Calculated properties

Formula  Case  Method  Remark  Result
the gas-phase reaction Si(CH3)2(N(CH3)2)2 + SiH3OH → Si(CH3)2(OSiH3)(N(CH3)2) + HN(CH3)2  second reactant: a molecular model of a lone silanol, in its smallest model; surface modeled: silica  PBE0-D3(BJ)//ωB97X-D3(BJ)  not checked against measurements  Δ_rH(298 K) -64.1 kJ/mol
gas-phase reaction Al(CH3CH(CH2)CH3)Br2 → Al(CH3CHCH2)Br2 + CH3  -  ωB97M-V//PBE0-D3(BJ)  not checked against measurements  Δ_rH(298 K) 331.2 kJ/mol
the gas-phase ligand exchange TiF4 + SiH(CH3)3 → TiHF3 + SiF(CH3)3  -  ωB97M-V//ωB97X-D3(BJ)  not checked against measurements  Δ_rH(298 K) 34.5 kJ/mol; free enthalpy of reaction Δ_rG at 100 °C and 1 bar 29.4 kJ/mol; free enthalpy of reaction Δ_rG at 200 °C and 1 bar 28.1 kJ/mol; free enthalpy of reaction Δ_rG at 300 °C and 1 bar 26.6 kJ/mol; free enthalpy of reaction Δ_rG at 400 °C and 1 bar 25.2 kJ/mol
homogeneous gas reaction in which Ni(CH2CHCH2)2 and Al(CH3)3 swap ligands to yield Ni(CH2CHCH2)(CH3) and Al(CH2CHCH2)(CH3)2  -  PBE0-D3(BJ)//ωB97X-D3(BJ)  not checked against measurements  Δ_rH(298 K) 137.4 kJ/mol
homogeneous gas reaction in which Ga(CH3)3 and SiH2Cl2 swap ligands to yield Ga(CH3)2Cl and SiH2ClCH3  -  PBE0-D3(BJ)//ωB97X-D3(BJ)  not checked against measurements  Δ_rH(298 K) -66.2 kJ/mol
gas-phase reaction Al(EtCp)I2 → Al(cyclo[C(CH2)CHCHCHCH])I2 + CH3  -  RPBE//PBE0-D3(BJ)  not checked against measurements  Δ_rH(298 K) 269.6 kJ/mol
the gas-phase reaction B(iPr)Cl2 → BHCl2 + propene  -  CCSD(T)//PBE0-D3(BJ)  not checked against measurements  ΔH_rxn at 298 K 126.2 kJ/mol
the gas-phase ligand exchange SiCl4 + SiH2Cl2 → SiHCl3 + SiHCl3  -  ωB97M-V//ωB97X-D3(BJ)  not checked against measurements  Δ_rH(298 K) -6.7 kJ/mol; free enthalpy of reaction Δ_rG at 100 °C and 1 bar -10.5 kJ/mol; free enthalpy of reaction Δ_rG at 200 °C and 1 bar -11.5 kJ/mol; free enthalpy of reaction Δ_rG at 300 °C and 1 bar -12.6 kJ/mol; free enthalpy of reaction Δ_rG at 400 °C and 1 bar -13.6 kJ/mol
the gas-phase reaction TiCp(OMe)3 + H2O → TiCp(OH)(OMe)2 + MeOH  -  r2SCAN-D4//PBE0-D3(BJ)  not checked against measurements  ΔH_rxn at 298 K 12.6 kJ/mol
the gas-phase reaction cyclo[CH2CH2CH2CH2CH2CH2CH2CH2] → cyclo[CH2CH2CH2CH2CH2CH2CH2CH] + H  -  ωB97M(2)//PBE0-D3(BJ)  -  Δ_rH(298 K) 395.3 kJ/mol
Ni(dmap)2 + H → Ni(CH3N(CH3)CHCH(CH3)O)(dmap) + H2 abstraction channel in the gas phase  dmap: 1-dimethylamino-2-propoxide  PW6B95-D3(BJ)//ωB97X-D3(BJ) (ωB97X-V for some structures)  the same calculation in ωB97M-V missed its lab check on transition metals' reaction enthalpies; spin-contaminated  Δ_rH(298 K) -58.8 kJ/mol
gas-phase reaction BiMe3 + HF → BiMe2F + CH4  -  ωB97M-V//PBE0-D3(BJ)  not checked against measurements  ΔH_rxn at 298 K -82.9 kJ/mol; reaction Gibbs energy, Δ_rG, at T = 298 K and p = 1 bar -85 kJ/mol; reaction Gibbs energy, Δ_rG, at T = 500 K and p = 1 bar -85 kJ/mol; reaction Gibbs energy, Δ_rG, at T = 700 K and p = 1 bar -85 kJ/mol
the gas-phase reaction AlH2(Me-amd) → AlH2(CH3) + CH3NCNCH3  Me-amd: N,N'-dimethylacetamidinate  ωB97M(2)//PBE0-D3(BJ)  not checked against measurements  Δ_rH(298 K) 271.5 kJ/mol
the gas-phase reaction Se(OMe)2 → SeH(OMe) + HCHO  -  CCSD(T)//PBE0-D3(BJ)  not checked against measurements  ΔH_rxn at 298 K 35.2 kJ/mol
gas-phase reaction Ni(MeCp)2 + H2 → Ni(MeCp)H + MeCpH  -  PBE0-D3(BJ)  not checked against measurements  ΔH_rxn at 298 K 146.4 kJ/mol; reaction entropy change at 298 K, 1 bar 64 J/(mol K)
gas-phase protolysis Ni(CH2CHCH2)Cp + HCl → NiCpCl + CH3CHCH2  -  ωB97M-V//ωB97X-D3(BJ)  this method missed its lab check on transition metals' reaction enthalpies  Δ_rH(298 K) -75.2 kJ/mol; free enthalpy of reaction Δ_rG at 100 °C and 1 bar -92.7 kJ/mol; free enthalpy of reaction Δ_rG at 200 °C and 1 bar -96.9 kJ/mol; free enthalpy of reaction Δ_rG at 300 °C and 1 bar -100.8 kJ/mol; free enthalpy of reaction Δ_rG at 400 °C and 1 bar -104.5 kJ/mol
gas-phase reaction SiCl3OCH(CH2N(CH3)2)(CH3) → SiCl3OC(CH2)(CH3) + HN(CH3)2  -  CCSD(T)//PBE0-D3(BJ)  not checked against measurements  Δ_rH(298 K) 80.5 kJ/mol
the gas-phase ligand exchange WH2Cp2 + AlH3 → WH3Cp + AlH2Cp  -  PBE0-D3(BJ)//ωB97X-D3(BJ)  not checked against measurements; a ground state's spin is unsure; strong spin-orbit coupling is left out  Δ_rH(298 K) 240.9 kJ/mol
gas-phase reaction Ga(NEtMe)3 + H2O → Ga(NEtMe)2(OH) + HNEtMe  -  ωB97M(2)//PBE0-D3(BJ)  not checked against measurements  ΔH_rxn at 298 K -28.8 kJ/mol
gas-phase reaction MoOCl4 + Si(NH2)(OSiH3)3 → Mo(NHSi(OSiH3)3)(OH)Cl4  second reactant: a molecular model of an amino group on oxide; surface modeled: silicon oxynitride  ωB97M-V//ωB97X-D3(BJ)  not checked against measurements  Δ_rH(298 K) 59.5 kJ/mol; free enthalpy of reaction Δ_rG at 100 °C and 1 bar 137.7 kJ/mol; free enthalpy of reaction Δ_rG at 200 °C and 1 bar 159.0 kJ/mol; free enthalpy of reaction Δ_rG at 300 °C and 1 bar 180.2 kJ/mol; free enthalpy of reaction Δ_rG at 400 °C and 1 bar 201.2 kJ/mol
the gas-phase reaction RuCp(dmpd) + NH3 → Ru(dmpd)(NH2) + CpH  dmpd: 2,4-dimethylpentadienyl  PBE0-D3(BJ)  not checked against measurements  ΔH_rxn at 298 K 233.0 kJ/mol; reaction entropy change at 298 K, 1 bar 39 J/(mol K)
gas-phase reaction BH2I → BH2 + I  -  r2SCAN+rVV10//PBE0-D3(BJ)  not checked against measurements  Δ_rH(298 K) 351.7 kJ/mol
gas-phase reaction SiCl3(NMe2) → SiHCl3 + MeN=CH2  -  CCSD(T)//PBE0-D3(BJ)  not checked against measurements  ΔH_rxn at 298 K 164.2 kJ/mol
gas-phase reaction AlBr2I → AlBrI + Br  -  r2SCAN-D4//PBE0-D3(BJ)  not checked against measurements  Δ_rH(298 K) 394.7 kJ/mol